Calculated properties

When amorphous Ge42P8Se31Te19 is calculated with r2SCAN+rVV10 (remark: a learned potential made the glass), the ε_∞ is 13.0 and the ε_s is 22.9. When amorphous Co35Fe30P23Si12 is calculated with DFT-r2SCAN (remark: a learned potential made the glass), the specific heat capacity in the harmonic approximation at 100 K is 0.239 J/g·K, the specific heat capacity in the harmonic approximation at 150 K is 0.341 J/g·K, the specific heat capacity in the harmonic approximation at 200 K is 0.401 J/g·K, the specific heat capacity in the harmonic approximation at 250 K is 0.437 J/g·K, the specific heat capacity in the harmonic approximation at room temperature is 0.460 J/g·K and the specific heat capacity in the harmonic approximation at 400 K is 0.485 J/g·K.